Computed values

compound  case  theory  remark  reaction energy referenced to isolated reactants, with the products fully separated [eV]
SiO$_{2}$ layer on Si(110)  Si dangling bond (backed by three Si, a centre of the Pb family) near the interface, 0.9 Å into the Si from interface 1, total charge 0, reaction: Si• + H2 → Si-H + H  HSE06 hybrid DFT  one path at one site in one model; this method missed its lab check  1.09
threefold-coordinated Si atom bonded to two Si and one O, close to the HfSiO$_{4}$/Si(001) interface  0.7 Å into the Si from interface 1, the upper (001) face of Si against HfSiO4, total charge 0, reaction: Si• + H2 → Si-H + H  r2SCAN+rVV10  one path at one site in one model; the same calculation in HSE06 missed its lab check  1.08
dangling bond on an N atom bonded to three Ga, near Si$_{3}$N$_{4}$/polar-Al$_{0.25}$Ga$_{0.75}$N interfaces  0.9 Å into the Al0.25Ga0.75N from interface 2, the N face, (000-1), of Al0.25Ga0.75N against Si3N4, total charge 0, reaction: N• + H2 → N-H + H  LC-ωPBE  one path at one site in one model; not checked against measurements  -0.36
near-interface Si dangling bond with three O back-bonds at SiO$_{2}$/Si-strained Si$_{0.75}$Ge$_{0.25}$(001)  3.6 Å into the amorphous SiO2 from interface 2, total charge 0, reaction: Si• + HCl → Si-Cl + H  r2SCAN+rVV10  one path at one site in one model; an end point may not be fully relaxed; not checked against measurements  -0.62
a Ge dangling bond (backed by two Si and one Ge) near the interface of SiO2 on relaxed Si0.5Ge0.5(001)  1.4 Å into the Si0.5Ge0.5 from interface 1, total charge 0, reaction: Ge• + H2 → Ge-H + H  LC-ωPBE  one path at one site in one model; an end point may not be fully relaxed; the same calculation in HSE06 missed its lab check  1.29